DFT results

When the gas-phase dissociative electron attachment e⁻ + P(OH) → P⁻ + OH is calculated with B2GP-PLYP-D3(BJ)//ωB97X-D3(BJ) (remark: not checked against measurements), the thermochemical threshold at 0 K is 3.04 eV.
We ran B2GP-PLYP-D3(BJ)//ωB97X-D3(BJ) on the gas-phase dissociative ionization e⁻ + GaHMe → GaH + CH3⁺ + 2 e⁻ (remark: not checked against measurements) and found that its thermochemical threshold at 0 K is 11.23 eV.
When RuOCl3⁺ formation from gas-phase RuOCl4 (e⁻ + RuOCl4 → RuOCl3⁺ + Cl + 2e⁻) is calculated with ωB97M-V//ωB97X-D3(BJ) (remark: not checked against measurements), the thermochemical threshold at 0 K is 11.40 eV.
We ran B2GP-PLYP-D3(BJ)//ωB97X-D3(BJ) on the formation of the GeH2F⁺/H⁻ ion pair in electron collisions with free GeH3F molecules (remark: not checked against measurements) and found that its thermochemical threshold at 0 K is 11.22 eV.
We ran ωB97M-V//ωB97X-D3(BJ) on the ionizing collision of an electron with a free AsO2Br molecule producing AsOBr + O⁺ + 2e (remark: not checked against measurements) and found that its thermochemical threshold at 0 K is 16.51 eV.
When the reaction AsH2I(g) + e⁻ → AsHI⁻(g) + H(g) is calculated with r2SCAN-D4//ωB97X-D3(BJ) (remark: not checked against measurements), the thermochemical threshold at 0 K is 1.22 eV.
We ran PBE0-D3(BJ)//ωB97X-D3(BJ) on the gas-phase dissociative ionization e⁻ + B(SiH3)Cl2 → B(SiH3)Cl⁺ + Cl + 2 e⁻ (remark: not checked against measurements) and found that its thermochemical threshold at 0 K is 12.00 eV.
When the gas-phase dissociative electron attachment e⁻ + BiOF → BiF⁻ + O is calculated with PBE0-D3(BJ)//ωB97X-D3(BJ) (remark: not checked against measurements), the thermochemical threshold at 0 K is 2.03 eV.